Relaxed structures from a DFT study of the ligand transfer F* + SiBr4 → Br* + SiFBr3, which hands Br to a top Zr atom (originally bonded to 6 F) on β-ZrF4(100)

They can include metastable forms and reference structures, such as a clean host or a free molecule. Learned potentials proposed many of the starting structures, and made any amorphous part.

A slab (Br4F128SiZr32), relaxed in r2SCAN+rVV10 with the first 54 atoms held:
165
Lattice="12.5928 0 0 3.1541 12.1914 0 0 0 32.5" pbc="T T F"
F 8.293 0.229 6.013
F 3.203 1.425 6
F 3.574 6.325 6.014
F 11.076 7.521 6
F 10.513 4.226 6.604
F 6.764 6.041 6.618
F 5.794 10.322 6.604
F 14.638 12.137 6.618
F 1.495 4.386 6.896
F 9.369 10.482 6.896
F 5.878 0.895 7.079
F 13.751 6.991 7.079
F 4.005 3.724 7.285
F 11.879 9.819 7.285
Zr 4.113 1.719 7.613
Zr 2.83 5.574 7.57
Zr 11.987 7.815 7.613
Zr 10.704 11.67 7.57
F 10.845 2.102 8.087
F 6.126 8.197 8.088
F 8.74 5.354 8.188
F 4.021 11.45 8.188
F 11.486 5.972 8.32
F 6.767 12.068 8.32
F 4.787 5.819 8.4
F 12.66 11.915 8.4
Zr 11.532 0.152 8.48
Zr 10.416 4.125 8.471
Zr 6.812 6.248 8.48
Zr 5.697 10.221 8.471
F 7.436 0.999 9.049
F 2.662 2.151 9
F 2.717 7.094 9.049
F 10.536 8.247 9.001
F 0.376 1.393 9.327
F 5.309 2.244 9.284
F 8.855 3.015 9.265
F 12.305 3.808 9.312
F 6.688 4.335 9.289
F 8.249 7.488 9.327
F 13.182 8.34 9.285
F 4.135 9.111 9.265
F 7.586 9.904 9.312
F 14.561 10.431 9.289
F 2.225 4.56 9.396
F 10.1 10.656 9.396
F 10.72 0.757 10.428
Zr 7.088 2.545 10.386
Zr 1.327 2.974 10.4
F 10.132 5.055 10.414
F 6.001 6.853 10.428
Zr 2.369 8.641 10.386
Zr 9.201 9.069 10.4
F 5.413 11.15 10.414
F 6.208 0.958 11.449
F 14.084 7.046 11.436
F 9.705 7.288 11.449
F 1.83 1.194 11.451
F 8.641 1.645 11.489
F 3.092 3.342 11.499
F 8.029 4.055 11.459
F 13.394 4.641 11.542
F 3.921 7.74 11.486
F 10.965 9.434 11.492
F 3.311 10.154 11.459
F 8.665 10.743 11.535
F 12.281 2.461 11.568
F 5.623 3.474 11.56
F 7.561 8.557 11.562
F 13.499 9.572 11.555
Zr 9.381 5.389 12.343
Zr 4.661 11.488 12.346
F 12.21 0.099 12.368
Zr 10.609 1.463 12.368
F 10.29 3.485 12.393
F 7.494 6.194 12.363
Zr 5.885 7.562 12.366
F 5.572 9.587 12.387
F 12.961 11.78 12.744
F 5.094 5.684 12.752
F 11.388 5.681 12.772
F 6.665 11.785 12.777
F 2.692 5.182 13.138
F 12.475 7.883 13.137
F 10.558 11.265 13.117
F 4.611 1.788 13.175
Zr 4.302 3.818 13.179
Zr 13.403 5.992 13.153
Zr 12.173 9.911 13.171
Zr 8.679 12.078 13.158
F 1.498 0.659 13.976
F 6.913 1.237 13.983
F 9.297 1.777 13.977
F 2.659 2.849 14.047
F 13.078 4.054 14.041
F 8.61 4.33 14.018
F 9.38 6.748 13.962
F 2.181 7.368 13.961
F 4.572 7.887 13.97
F 8.366 10.131 14.024
F 3.893 10.431 14.016
F 11.806 1.855 14.098
F 6.228 3.641 14.073
F 7.081 7.961 14.073
F 10.542 8.929 14.054
F 14.083 9.752 14.075
F 4.867 0.163 15.102
Zr 0.976 2.324 15.145
Zr 7.82 2.711 15.118
F 4.18 4.617 15.112
F 12.743 6.303 15.091
Zr 8.845 8.401 15.13
Zr 3.098 8.825 15.126
F 12.018 10.715 15.099
F 9.61 3.188 16.075
F 4.873 9.258 16.106
F 8.26 0.953 16.241
F 2.638 1.49 16.221
F 6.063 2.193 16.2
F 1.892 3.915 16.249
F 8.062 6.76 16.197
F 3.503 7.033 16.192
F 10.465 7.552 16.235
F 13.93 8.316 16.222
F 0.298 0.693 16.306
F 9.745 9.988 16.251
F 12.185 3.054 16.485
F 7.396 4.211 16.533
F 7.44 9.147 16.464
F 15.256 10.356 16.487
Zr 4.503 1.113 17.047
Zr 12.365 7.215 17.038
Zr 11.213 11.218 17.049
Zr 3.347 5.14 17.058
F 11.468 5.35 17.086
F 5.401 5.709 17.228
F 6.719 11.467 17.19
F 13.271 11.645 17.186
F 4.119 3.209 17.343
F 14.086 6.069 17.43
F 11.944 9.274 17.359
F 9.369 12.146 17.42
Zr 10.645 3.579 17.904
Zr 7.326 5.738 17.911
Zr 5.99 9.568 17.945
Zr 15.172 11.853 17.92
F 11.19 1.516 18.186
F 9.283 5.311 18.199
F 4.448 11.025 18.17
F 7.049 7.653 18.455
F 9.025 2.846 18.633
F 4.579 8.436 18.574
F 4.362 1.15 18.92
F 3.436 5.185 18.932
F 12.143 7.172 18.903
F 11.331 11.325 18.922
F 11.689 3.945 19.444
F 6.853 4.952 19.548
F 14.658 11.028 19.531
F 6.809 10.123 19.552
Br 1.205 1.368 19.769
Br 10.531 1.492 21.428
Si 12.683 1.59 21.732
Br 13.305 3.508 22.548
Br 3.916 12.12 22.975

A slab (Br4F128SiZr32), relaxed in r2SCAN+rVV10 with the first 54 atoms held:
165
Lattice="12.5928 0 0 3.1541 12.1914 0 0 0 32.5" pbc="T T F"
F 8.293 0.229 6.013
F 3.203 1.425 6
F 3.574 6.325 6.014
F 11.076 7.521 6
F 10.513 4.226 6.604
F 6.764 6.041 6.618
F 5.794 10.322 6.604
F 14.638 12.137 6.618
F 1.495 4.386 6.896
F 9.369 10.482 6.896
F 5.878 0.895 7.079
F 13.751 6.991 7.079
F 4.005 3.724 7.285
F 11.879 9.819 7.285
Zr 4.113 1.719 7.613
Zr 2.83 5.574 7.57
Zr 11.987 7.815 7.613
Zr 10.704 11.67 7.57
F 10.845 2.102 8.087
F 6.126 8.197 8.088
F 8.74 5.354 8.188
F 4.021 11.45 8.188
F 11.486 5.972 8.32
F 6.767 12.068 8.32
F 4.787 5.819 8.4
F 12.66 11.915 8.4
Zr 11.532 0.152 8.48
Zr 10.416 4.125 8.471
Zr 6.812 6.248 8.48
Zr 5.697 10.221 8.471
F 7.436 0.999 9.049
F 2.662 2.151 9
F 2.717 7.094 9.049
F 10.536 8.247 9.001
F 0.376 1.393 9.327
F 5.309 2.244 9.284
F 8.855 3.015 9.265
F 12.305 3.808 9.312
F 6.688 4.335 9.289
F 8.249 7.488 9.327
F 13.182 8.34 9.285
F 4.135 9.111 9.265
F 7.586 9.904 9.312
F 14.561 10.431 9.289
F 2.225 4.56 9.396
F 10.1 10.656 9.396
F 10.72 0.757 10.428
Zr 7.088 2.545 10.386
Zr 1.327 2.974 10.4
F 10.132 5.055 10.414
F 6.001 6.853 10.428
Zr 2.369 8.641 10.386
Zr 9.201 9.069 10.4
F 5.413 11.15 10.414
F 1.832 1.194 11.448
F 14.082 7.046 11.433
F 9.702 7.287 11.449
F 6.214 0.961 11.458
F 8.643 1.646 11.488
F 3.093 3.346 11.499
F 8.029 4.055 11.458
F 13.397 4.642 11.541
F 3.919 7.738 11.487
F 10.967 9.43 11.49
F 3.31 10.153 11.46
F 8.666 10.742 11.537
F 12.282 2.461 11.569
F 5.623 3.477 11.558
F 7.559 8.558 11.56
F 13.5 9.57 11.558
Zr 9.38 5.388 12.344
Zr 4.66 11.488 12.345
F 12.21 0.099 12.365
Zr 10.608 1.463 12.367
F 10.29 3.485 12.395
F 7.492 6.194 12.364
Zr 5.885 7.563 12.365
F 5.57 9.587 12.387
F 12.963 11.78 12.744
F 5.096 5.684 12.759
F 11.389 5.683 12.77
F 6.664 11.783 12.777
F 2.693 5.183 13.147
Zr 13.405 5.994 13.15
F 12.476 7.883 13.144
F 10.56 11.263 13.109
F 4.613 1.787 13.172
Zr 4.305 3.817 13.179
Zr 12.172 9.912 13.17
Zr 8.677 12.076 13.165
F 1.496 0.665 13.968
F 6.909 1.216 14.014
F 9.289 1.774 13.975
F 2.659 2.851 14.038
F 13.071 4.049 14.032
F 8.606 4.326 14.017
F 9.379 6.744 13.962
F 2.185 7.376 13.952
F 4.577 7.891 13.974
F 8.372 10.139 14.034
F 3.893 10.435 14.02
F 11.799 1.855 14.097
F 6.232 3.626 14.071
F 7.085 7.97 14.068
F 10.541 8.927 14.053
F 14.082 9.757 14.082
F 4.838 0.171 15.106
Zr 0.975 2.331 15.135
Zr 7.824 2.706 15.127
F 4.189 4.606 15.117
F 12.756 6.292 15.089
Zr 8.845 8.396 15.133
Zr 3.098 8.827 15.127
F 12.018 10.723 15.098
F 9.618 3.197 16.066
F 4.87 9.263 16.113
F 2.632 1.494 16.21
F 6.066 2.195 16.212
F 1.892 3.928 16.233
F 8.047 6.768 16.192
F 3.507 7.029 16.187
F 10.466 7.526 16.227
F 13.933 8.307 16.217
F 0.281 0.677 16.272
F 8.284 0.954 16.261
F 9.754 9.957 16.256
F 12.196 3.037 16.501
F 7.399 4.216 16.528
F 7.433 9.165 16.459
F 15.255 10.344 16.509
Zr 12.367 7.205 17.036
Zr 11.211 11.207 17.049
Zr 4.504 1.116 17.054
Zr 3.348 5.139 17.058
F 11.488 5.333 17.091
F 5.401 5.699 17.239
F 6.697 11.488 17.237
F 13.272 11.6 17.244
F 4.102 3.2 17.35
F 11.946 9.259 17.346
F 14.095 6.07 17.438
F 9.367 12.121 17.359
Zr 10.631 3.58 17.911
Zr 7.33 5.736 17.913
Zr 15.186 11.879 17.906
Zr 5.989 9.561 17.951
F 11.131 1.519 18.186
F 9.292 5.339 18.181
F 4.428 10.989 18.218
F 7.063 7.655 18.446
F 8.981 2.886 18.612
F 4.596 8.406 18.577
F 4.539 1.163 18.934
F 3.432 5.17 18.934
F 12.153 7.174 18.902
F 11.279 11.278 18.924
Br 1.372 1.711 19.171
F 11.604 3.969 19.486
F 6.864 4.981 19.567
F 6.83 10.092 19.557
F 14.76 11.284 19.64
Si 1.168 1.501 21.422
Br 11.654 1.653 21.933
Br 5.144 11.751 21.941
Br 2.337 3.145 22.231

A slab (Br4F128SiZr32), relaxed in r2SCAN+rVV10 with the first 54 atoms held:
165
Lattice="12.5928 0 0 3.1541 12.1914 0 0 0 32.5" pbc="T T F"
F 8.293 0.229 6.013
F 3.203 1.425 6
F 3.574 6.325 6.014
F 11.076 7.521 6
F 10.513 4.226 6.604
F 6.764 6.041 6.618
F 5.794 10.322 6.604
F 14.638 12.137 6.617
F 1.495 4.386 6.896
F 9.369 10.482 6.896
F 5.878 0.895 7.079
F 13.751 6.991 7.079
F 4.005 3.724 7.285
F 11.879 9.819 7.285
Zr 4.113 1.719 7.613
Zr 2.83 5.574 7.57
Zr 11.987 7.815 7.613
Zr 10.704 11.67 7.57
F 10.845 2.102 8.087
F 6.126 8.197 8.088
F 8.74 5.354 8.188
F 4.021 11.45 8.188
F 11.486 5.972 8.32
F 6.767 12.068 8.32
F 4.787 5.819 8.4
F 12.66 11.915 8.4
Zr 11.532 0.152 8.48
Zr 10.416 4.125 8.471
Zr 6.812 6.248 8.48
Zr 5.697 10.221 8.471
F 7.436 0.999 9.049
F 2.662 2.151 9
F 2.717 7.094 9.049
F 10.536 8.247 9.001
F 0.376 1.393 9.327
F 5.309 2.244 9.284
F 8.855 3.015 9.265
F 12.305 3.808 9.312
F 6.688 4.335 9.289
F 8.249 7.488 9.327
F 13.182 8.34 9.285
F 4.135 9.111 9.265
F 7.586 9.904 9.312
F 14.561 10.431 9.289
F 2.225 4.56 9.396
F 10.1 10.656 9.396
F 10.72 0.757 10.428
Zr 7.088 2.545 10.386
Zr 1.327 2.974 10.4
F 10.132 5.055 10.414
F 6.001 6.853 10.428
Zr 2.369 8.641 10.386
Zr 9.201 9.069 10.4
F 5.413 11.15 10.414
F 6.204 0.954 11.439
F 1.831 1.192 11.448
F 14.085 7.049 11.44
F 9.706 7.289 11.447
F 8.639 1.644 11.49
F 3.092 3.34 11.496
F 8.029 4.056 11.459
F 13.39 4.642 11.542
F 3.922 7.742 11.491
F 10.963 9.438 11.5
F 3.31 10.152 11.459
F 8.672 10.74 11.537
F 12.281 2.46 11.565
F 5.624 3.474 11.56
F 7.561 8.557 11.564
F 13.497 9.574 11.554
Zr 9.381 5.392 12.342
Zr 4.662 11.486 12.345
F 12.212 0.097 12.366
Zr 10.607 1.465 12.367
F 10.29 3.488 12.387
F 7.494 6.195 12.363
Zr 5.888 7.561 12.367
F 5.572 9.584 12.391
F 5.089 5.686 12.748
F 12.962 11.783 12.747
F 11.386 5.683 12.773
F 6.669 11.781 12.774
F 2.688 5.177 13.128
F 12.48 7.883 13.145
F 10.561 11.269 13.136
F 4.604 1.789 13.167
Zr 4.3 3.818 13.176
Zr 13.4 5.988 13.157
Zr 12.177 9.912 13.174
Zr 8.683 12.084 13.155
F 6.913 1.269 13.949
F 1.506 0.657 13.965
F 9.304 1.794 13.981
F 13.08 4.048 14.042
F 8.613 4.341 14.018
F 9.382 6.759 13.964
F 2.188 7.353 13.967
F 4.58 7.883 13.981
F 8.366 10.129 14.024
F 3.895 10.429 14.02
F 11.807 1.859 14.084
F 2.659 2.847 14.05
F 6.219 3.661 14.074
F 7.084 7.952 14.084
F 10.553 8.937 14.069
F 14.094 9.745 14.069
F 4.885 0.17 15.097
Zr 0.974 2.309 15.138
Zr 7.818 2.728 15.117
F 4.16 4.623 15.108
F 12.731 6.288 15.094
Zr 8.847 8.408 15.137
Zr 3.101 8.816 15.123
F 12.047 10.727 15.102
F 9.583 3.205 16.112
F 4.867 9.285 16.121
F 0.248 0.668 16.245
F 8.222 0.955 16.197
F 2.623 1.473 16.217
F 6.049 2.197 16.19
F 8.103 6.76 16.234
F 3.504 7.043 16.21
F 10.473 7.574 16.248
F 13.924 8.299 16.202
F 9.746 10.008 16.248
F 1.872 3.893 16.263
F 12.154 3.031 16.478
F 7.355 4.221 16.521
F 7.442 9.133 16.477
F 15.241 10.322 16.509
Zr 4.495 1.115 17.044
Zr 12.363 7.218 17.046
Zr 11.217 11.24 17.032
Zr 3.336 5.134 17.054
F 11.447 5.36 17.134
F 6.727 11.453 17.125
F 5.39 5.707 17.205
F 13.279 11.815 17.161
F 4.111 3.205 17.339
F 11.974 9.309 17.342
F 14.078 6.058 17.425
F 9.365 12.157 17.44
Zr 10.705 3.525 17.948
Zr 7.301 5.734 17.91
Zr 15.17 11.825 17.909
Zr 5.989 9.622 17.951
F 9.217 5.133 18.231
F 4.497 11.225 18.232
F 6.944 7.649 18.442
F 11.65 1.543 18.453
F 9.206 2.535 18.595
F 4.502 8.625 18.616
F 4.267 1.118 18.908
F 3.452 5.203 18.921
F 12.17 7.219 18.913
F 11.385 11.364 18.892
F 11.597 4.04 19.523
F 6.793 4.927 19.524
F 6.885 10.155 19.518
F 14.653 10.954 19.486
Br 9.239 11.755 21.353
Br 11.948 9.396 21.476
Br 9.462 0.745 21.629
Si 11.219 11.337 22.2
Br 11.082 11.275 24.39

A slab (BrF127Zr32), relaxed in r2SCAN+rVV10 with the first 54 atoms held:
160
Lattice="12.5928 0 0 3.1541 12.1914 0 0 0 32.5" pbc="T T F"
F 8.293 0.229 6.013
F 3.203 1.425 6
F 3.574 6.325 6.014
F 11.076 7.521 6
F 10.513 4.226 6.604
F 6.764 6.041 6.618
F 5.794 10.322 6.604
F 14.638 12.137 6.618
F 1.495 4.386 6.896
F 9.369 10.482 6.896
F 5.878 0.895 7.079
F 13.751 6.991 7.079
F 4.005 3.724 7.285
F 11.879 9.819 7.285
Zr 4.113 1.719 7.613
Zr 2.83 5.574 7.57
Zr 11.987 7.815 7.613
Zr 10.704 11.67 7.57
F 10.845 2.102 8.087
F 6.126 8.197 8.088
F 8.74 5.354 8.188
F 4.021 11.45 8.188
F 11.486 5.972 8.32
F 6.767 12.068 8.32
F 4.787 5.819 8.4
F 12.66 11.915 8.4
Zr 11.532 0.152 8.48
Zr 10.416 4.125 8.471
Zr 6.812 6.248 8.48
Zr 5.697 10.221 8.471
F 7.436 0.999 9.049
F 2.662 2.151 9
F 2.717 7.094 9.049
F 10.536 8.247 9.001
F 0.376 1.393 9.327
F 5.309 2.244 9.284
F 8.855 3.015 9.265
F 12.305 3.808 9.312
F 6.688 4.335 9.289
F 8.249 7.488 9.327
F 13.182 8.34 9.285
F 4.135 9.111 9.265
F 7.586 9.904 9.312
F 14.561 10.431 9.289
F 2.225 4.56 9.396
F 10.1 10.656 9.396
F 10.72 0.757 10.428
Zr 7.088 2.545 10.386
Zr 1.327 2.974 10.4
F 10.132 5.055 10.414
F 6.001 6.853 10.428
Zr 2.369 8.641 10.386
Zr 9.201 9.069 10.4
F 5.413 11.15 10.414
F 1.828 1.189 11.444
F 8.028 4.064 11.449
F 14.081 7.056 11.448
F 6.214 0.958 11.456
F 8.639 1.649 11.482
F 3.093 3.342 11.49
F 13.392 4.641 11.548
F 9.705 7.293 11.462
F 3.923 7.732 11.495
F 10.981 9.439 11.467
F 13.501 9.58 11.541
F 3.31 10.14 11.484
F 8.675 10.74 11.538
F 12.278 2.459 11.554
F 5.623 3.474 11.562
F 7.563 8.555 11.567
Zr 9.381 5.389 12.339
F 12.21 0.089 12.374
Zr 10.609 1.468 12.36
F 10.29 3.493 12.386
F 7.492 6.199 12.37
Zr 5.883 7.557 12.372
F 5.573 9.577 12.381
Zr 4.662 11.485 12.353
F 12.966 11.784 12.731
F 5.096 5.683 12.78
F 11.385 5.702 12.777
F 6.67 11.774 12.762
F 2.694 5.188 13.129
Zr 12.188 9.918 13.149
F 10.566 11.275 13.111
F 4.596 1.783 13.156
Zr 4.285 3.807 13.178
Zr 13.403 5.985 13.171
F 12.5 7.895 13.174
Zr 8.677 12.084 13.158
F 1.503 0.659 13.948
F 10.51 8.918 13.948
F 6.881 1.221 14.029
F 9.269 1.775 13.953
F 2.632 2.847 14.032
F 13.068 4.061 14.05
F 8.594 4.326 13.994
F 9.361 6.72 13.995
F 2.192 7.363 13.983
F 4.59 7.895 14.004
F 8.364 10.163 14.029
F 11.783 1.89 14.055
F 6.214 3.627 14.073
F 7.101 7.976 14.089
F 14.14 9.761 14.051
F 3.982 10.413 14.088
F 4.789 0.195 15.101
Zr 7.828 2.718 15.115
F 4.143 4.568 15.12
F 12.763 6.293 15.113
Zr 8.892 8.427 15.092
Zr 3.092 8.825 15.146
F 12.048 10.663 15.068
Zr 0.938 2.297 15.159
F 9.612 3.211 16.042
F 12.741 0.634 16.129
F 8.254 0.977 16.231
F 2.611 1.491 16.204
F 6.058 2.256 16.236
F 3.464 6.989 16.204
F 10.508 7.558 16.173
F 13.934 8.326 16.238
F 9.825 9.982 16.188
F 1.855 3.897 16.26
F 8.075 6.91 16.32
F 4.884 9.033 16.3
F 7.51 9.295 16.427
F 12.166 3.033 16.504
F 7.42 4.271 16.484
F 2.771 10.347 16.518
Zr 4.499 1.163 17.028
Zr 11.274 11.235 17.047
Zr 3.302 5.112 17.051
F 11.444 5.346 17.122
F 5.379 5.577 17.145
Zr 12.358 7.209 17.063
F 13.283 11.678 17.147
F 6.546 11.522 17.182
F 9.33 12.124 17.3
F 4.07 3.191 17.414
F 11.953 9.274 17.377
F 14.06 6.053 17.465
Zr 10.614 3.545 17.93
Zr 7.273 5.748 17.87
Zr 6.124 9.689 17.881
Zr 15.273 11.893 17.992
F 11.145 1.533 18.245
F 9.212 5.341 18.192
F 6.507 7.658 18.298
F 8.916 2.87 18.54
F 4.369 10.387 18.471
F 1.002 0.737 18.611
F 4.403 1.057 18.894
F 3.492 5.314 18.911
F 12.116 7.184 18.923
F 11.221 11.334 18.913
F 11.523 3.988 19.517
F 7.119 9.967 19.452
F 6.82 5.174 19.593
Br 14.325 10.826 20.045

A slab (Br4F128SiZr32), relaxed in r2SCAN+rVV10 with the first 54 atoms held:
165
Lattice="12.5928 0 0 3.1541 12.1914 0 0 0 32.5" pbc="T T F"
F 8.293 0.229 6.013
F 3.203 1.425 6
F 3.574 6.325 6.014
F 11.076 7.521 6
F 10.513 4.226 6.604
F 6.764 6.041 6.618
F 5.794 10.322 6.604
F 14.638 12.137 6.618
F 1.495 4.386 6.896
F 9.369 10.482 6.896
F 5.878 0.895 7.079
F 13.751 6.991 7.079
F 4.005 3.724 7.285
F 11.879 9.819 7.285
Zr 4.113 1.719 7.613
Zr 2.83 5.574 7.57
Zr 11.987 7.815 7.613
Zr 10.704 11.67 7.57
F 10.845 2.102 8.087
F 6.126 8.197 8.088
F 8.74 5.354 8.188
F 4.021 11.45 8.188
F 11.486 5.972 8.32
F 6.767 12.068 8.32
F 4.787 5.819 8.4
F 12.66 11.915 8.4
Zr 11.532 0.152 8.48
Zr 10.416 4.125 8.471
Zr 6.812 6.248 8.48
Zr 5.697 10.221 8.471
F 7.436 0.999 9.049
F 2.662 2.151 9
F 2.717 7.094 9.049
F 10.536 8.247 9.001
F 0.376 1.393 9.327
F 5.309 2.244 9.284
F 8.855 3.015 9.265
F 12.305 3.808 9.312
F 6.688 4.335 9.289
F 8.249 7.488 9.327
F 13.182 8.34 9.285
F 4.135 9.111 9.265
F 7.586 9.904 9.312
F 14.561 10.431 9.289
F 2.225 4.56 9.396
F 10.1 10.656 9.396
F 10.72 0.757 10.428
Zr 7.088 2.545 10.386
Zr 1.327 2.974 10.4
F 10.132 5.055 10.414
F 6.001 6.853 10.428
Zr 2.369 8.641 10.386
Zr 9.201 9.069 10.4
F 5.413 11.15 10.414
F 6.21 0.951 11.434
F 1.831 1.193 11.448
F 14.078 7.053 11.443
F 9.705 7.289 11.449
F 8.64 1.645 11.491
F 3.089 3.339 11.501
F 8.03 4.056 11.458
F 13.391 4.645 11.537
F 3.921 7.74 11.491
F 10.968 9.437 11.495
F 3.31 10.151 11.459
F 8.672 10.736 11.54
F 12.28 2.461 11.563
F 5.625 3.478 11.557
F 7.56 8.557 11.564
F 13.498 9.57 11.56
Zr 9.381 5.39 12.343
Zr 4.662 11.486 12.344
F 12.213 0.098 12.363
Zr 10.607 1.465 12.367
F 10.291 3.489 12.392
F 7.493 6.194 12.363
Zr 5.887 7.561 12.368
F 5.57 9.583 12.392
F 5.089 5.687 12.747
F 11.389 5.685 12.776
F 6.668 11.779 12.77
F 12.965 11.782 12.75
F 4.605 1.788 13.138
F 2.688 5.173 13.129
F 10.563 11.275 13.13
Zr 4.302 3.818 13.175
Zr 13.403 5.988 13.159
F 12.48 7.885 13.172
Zr 12.175 9.914 13.176
Zr 8.681 12.085 13.152
F 1.511 0.662 13.964
F 6.907 1.267 13.953
F 9.301 1.788 13.98
F 13.092 4.029 14.022
F 8.605 4.334 14.016
F 9.38 6.75 13.965
F 2.196 7.359 13.958
F 4.584 7.887 13.986
F 10.529 8.944 14.039
F 8.36 10.146 14.041
F 3.893 10.436 14.023
F 11.805 1.855 14.081
F 2.687 2.841 14.079
F 6.211 3.653 14.079
F 7.09 7.952 14.083
F 14.095 9.753 14.076
F 4.861 0.198 15.085
Zr 0.974 2.309 15.137
Zr 7.818 2.719 15.12
F 4.163 4.649 15.103
F 12.762 6.261 15.102
Zr 8.852 8.407 15.133
Zr 3.096 8.822 15.125
F 12.036 10.71 15.11
F 9.582 3.195 16.111
F 4.863 9.293 16.117
F 0.218 0.658 16.23
F 8.226 0.94 16.2
F 6.059 2.196 16.2
F 8.131 6.763 16.246
F 3.497 7.051 16.216
F 10.508 7.572 16.205
F 13.921 8.287 16.198
F 2.591 1.47 16.252
F 1.871 3.909 16.255
F 9.751 9.989 16.262
F 12.157 3.043 16.458
F 7.361 4.224 16.515
F 7.438 9.127 16.468
F 15.226 10.311 16.535
Zr 4.491 1.12 17.038
Zr 3.339 5.142 17.038
F 11.441 5.35 17.115
Zr 12.367 7.206 17.057
Zr 11.214 11.228 17.054
F 6.745 11.452 17.117
F 5.401 5.719 17.175
F 13.27 11.807 17.203
F 4.109 3.21 17.312
F 11.989 9.302 17.353
F 9.361 12.154 17.422
F 14.077 6.049 17.459
Zr 10.705 3.521 17.938
Zr 7.299 5.736 17.905
Zr 5.995 9.626 17.942
Zr 15.178 11.835 17.912
F 9.209 5.117 18.232
F 4.511 11.243 18.184
F 11.68 1.568 18.413
F 6.942 7.65 18.442
F 9.221 2.512 18.596
F 4.504 8.643 18.613
F 4.284 1.132 18.902
F 3.518 5.198 18.905
F 12.045 7.194 18.906
F 11.315 11.302 18.924
F 11.579 4.046 19.521
F 6.786 4.936 19.522
F 6.889 10.156 19.512
F 2.087 7.502 19.862
Br 14.545 10.881 20.099
Si 2.322 6.951 21.326
Br 1.495 4.941 21.461
Br 4.47 6.988 21.711
Br 13.857 8.269 22.713

A slab (Br4F128SiZr32), relaxed in r2SCAN+rVV10 with the first 54 atoms held:
165
Lattice="12.5928 0 0 3.1541 12.1914 0 0 0 32.5" pbc="T T F"
F 8.293 0.229 6.013
F 3.203 1.425 6
F 3.574 6.325 6.014
F 11.076 7.521 6
F 10.513 4.226 6.604
F 6.764 6.041 6.618
F 5.794 10.322 6.604
F 14.638 12.137 6.618
F 1.495 4.386 6.896
F 9.369 10.482 6.896
F 5.878 0.895 7.079
F 13.751 6.991 7.079
F 4.005 3.724 7.285
F 11.879 9.819 7.285
Zr 4.113 1.719 7.613
Zr 2.83 5.574 7.57
Zr 11.987 7.815 7.613
Zr 10.704 11.67 7.57
F 10.845 2.102 8.087
F 6.126 8.197 8.088
F 8.74 5.354 8.188
F 4.021 11.45 8.188
F 11.486 5.972 8.32
F 6.767 12.068 8.32
F 4.787 5.819 8.4
F 12.66 11.915 8.4
Zr 11.532 0.152 8.48
Zr 10.416 4.125 8.471
Zr 6.812 6.248 8.48
Zr 5.697 10.221 8.471
F 7.436 0.999 9.049
F 2.662 2.151 9
F 2.717 7.094 9.049
F 10.536 8.247 9.001
F 0.376 1.393 9.327
F 5.309 2.244 9.284
F 8.855 3.015 9.265
F 12.305 3.808 9.312
F 6.688 4.335 9.289
F 8.249 7.488 9.327
F 13.182 8.34 9.285
F 4.135 9.111 9.265
F 7.586 9.904 9.312
F 14.561 10.431 9.289
F 2.225 4.56 9.396
F 10.1 10.656 9.396
F 10.72 0.757 10.428
Zr 7.088 2.545 10.386
Zr 1.327 2.974 10.4
F 10.132 5.055 10.414
F 6.001 6.853 10.428
Zr 2.369 8.641 10.386
Zr 9.201 9.069 10.4
F 5.413 11.15 10.414
F 14.076 7.048 11.432
F 9.704 7.286 11.448
F 6.234 0.953 11.456
F 1.827 1.193 11.453
F 8.649 1.65 11.49
F 3.087 3.34 11.504
F 8.031 4.055 11.452
F 13.391 4.649 11.526
F 3.914 7.735 11.484
F 10.964 9.438 11.497
F 3.307 10.155 11.458
F 8.67 10.743 11.541
F 12.28 2.463 11.571
F 5.628 3.482 11.556
F 7.561 8.559 11.561
F 13.494 9.565 11.559
Zr 9.377 5.384 12.344
Zr 4.659 11.486 12.347
F 12.209 0.1 12.373
Zr 10.608 1.461 12.371
F 10.29 3.483 12.408
F 7.49 6.194 12.359
Zr 5.88 7.563 12.364
F 5.567 9.584 12.377
F 5.096 5.682 12.746
F 12.959 11.777 12.748
F 11.389 5.679 12.775
F 6.66 11.779 12.774
F 4.618 1.785 13.124
F 2.691 5.173 13.134
Zr 13.408 5.992 13.139
F 10.562 11.264 13.14
Zr 4.311 3.818 13.179
F 12.472 7.882 13.16
Zr 12.171 9.912 13.184
Zr 8.674 12.079 13.16
F 1.497 0.665 13.981
F 6.905 1.208 14.031
F 9.285 1.758 13.98
F 13.094 4.023 13.998
F 8.581 4.311 14.009
F 9.369 6.738 13.955
F 2.182 7.367 13.957
F 4.568 7.889 13.969
F 10.525 8.934 14.041
F 8.357 10.154 14.044
F 3.901 10.436 14.017
F 11.798 1.848 14.111
F 2.704 2.835 14.078
F 6.215 3.603 14.093
F 7.078 7.97 14.062
F 14.089 9.759 14.06
F 4.805 0.216 15.082
Zr 0.981 2.336 15.134
Zr 7.826 2.689 15.141
F 4.197 4.662 15.097
F 12.765 6.263 15.08
Zr 8.834 8.395 15.12
Zr 3.084 8.836 15.132
F 12.043 10.689 15.148
F 9.62 3.202 16.039
F 4.868 9.246 16.104
F 6.102 2.175 16.248
F 1.907 3.97 16.19
F 8.045 6.765 16.184
F 3.486 7.054 16.214
F 10.458 7.524 16.18
F 13.898 8.307 16.204
F 0.251 0.639 16.296
F 8.326 0.905 16.295
F 2.575 1.5 16.272
F 9.743 9.962 16.254
F 7.432 9.149 16.448
F 12.256 3.054 16.496
F 7.408 4.213 16.535
F 15.232 10.357 16.471
Zr 4.482 1.122 17.045
Zr 3.349 5.151 17.039
F 11.438 5.31 16.989
Zr 12.338 7.176 17.009
Zr 11.186 11.172 17.098
F 5.4 5.712 17.227
F 6.726 11.466 17.156
F 4.121 3.214 17.289
F 11.904 9.206 17.378
F 9.345 12.134 17.373
F 14.072 6.074 17.461
F 13.235 11.426 17.574
F 10.947 1.496 17.828
Zr 10.622 3.586 17.878
Zr 7.33 5.744 17.911
Zr 5.99 9.591 17.926
Zr 15.193 11.931 17.908
F 4.463 11.05 18.098
F 9.295 5.365 18.184
F 7.021 7.66 18.434
F 4.566 8.487 18.606
F 8.988 2.934 18.657
F 4.341 1.149 18.914
F 3.438 5.142 18.917
F 11.956 7.067 18.85
F 11.086 11.144 18.977
F 14.843 10.105 19.285
F 11.732 3.875 19.376
F 6.858 10.131 19.514
F 6.849 4.992 19.561
Br 12.787 0.855 20.044
Br 1.947 7.372 20.615
Si 14.883 9.49 20.821
Br 4.238 9.89 21.678
Br 13.265 10.535 21.817
